{"formula": "hexagonal LiNdGe (lithium neodymium germanide)", "sg": "P6̄2m", "xc": "r²SCAN", "mean atoms-in-molecules (AIM) charge on Li [e]": 0.85, "mean atoms-in-molecules (AIM) charge on Nd [e]": 1.40, "mean atoms-in-molecules (AIM) charge on Ge [e]": -2.24}
{"formula": "monoclinic C₆H₁₄Cl₂N₂O₂Pt", "sg": "Pc", "xc": "r²SCAN+rVV10", "mean atoms-in-molecules (AIM) charge on N [e]": -0.67, "mean atoms-in-molecules (AIM) charge on H [e]": 0.13, "mean atoms-in-molecules (AIM) charge on Pt [e]": 0.75, "mean atoms-in-molecules (AIM) charge on C [e]": 0.21, "mean atoms-in-molecules (AIM) charge on O [e]": -0.73, "mean atoms-in-molecules (AIM) charge on Cl [e]": -0.52}
{"formula": "tetragonal Ni-Cu-Ga compound Ni₃CuGa₂", "sg": "P4/mmm", "xc": "r²SCAN", "mean atoms-in-molecules (AIM) charge on Ni [e]": -0.24, "mean atoms-in-molecules (AIM) charge on Cu [e]": 0.00, "mean atoms-in-molecules (AIM) charge on Ga [e]": 0.37}
{"formula": "Ba3Al2Ge2", "sg": "C2/m", "xc": "r²SCAN", "mean atoms-in-molecules (AIM) charge on Ba [e]": 1.16, "mean atoms-in-molecules (AIM) charge on Al [e]": -0.17, "mean atoms-in-molecules (AIM) charge on Ge [e]": -1.57}
{"formula": "triclinic CsRe(H₃PO₄)(HPO₄)₂", "sg": "P1̄", "xc": "r²SCAN", "mean atoms-in-molecules (AIM) charge on Cs [e]": 0.94, "mean atoms-in-molecules (AIM) charge on Re [e]": 1.82, "mean atoms-in-molecules (AIM) charge on H [e]": 0.67, "mean atoms-in-molecules (AIM) charge on P [e]": 3.87, "mean atoms-in-molecules (AIM) charge on O [e]": -1.48}
{"formula": "orthorhombic Y-Mg-Zn compound Y₂MgZn₂", "sg": "Cmmm", "xc": "r²SCAN", "mean atoms-in-molecules (AIM) charge on Y [e]": 1.41, "mean atoms-in-molecules (AIM) charge on Mg [e]": 0.09, "mean atoms-in-molecules (AIM) charge on Zn [e]": -1.46}
{"formula": "La5Ni2In4", "sg": "Pbam", "xc": "r²SCAN", "mean atoms-in-molecules (AIM) charge on La [e]": 1.20, "mean atoms-in-molecules (AIM) charge on Ni [e]": -1.12, "mean atoms-in-molecules (AIM) charge on In [e]": -0.94}
{"formula": "monoclinic AuTeSe₄", "sg": "C2/m", "xc": "r²SCAN+rVV10", "mean atoms-in-molecules (AIM) charge on Au [e]": 0.11, "mean atoms-in-molecules (AIM) charge on Te [e]": 0.41, "mean atoms-in-molecules (AIM) charge on Se [e]": -0.13}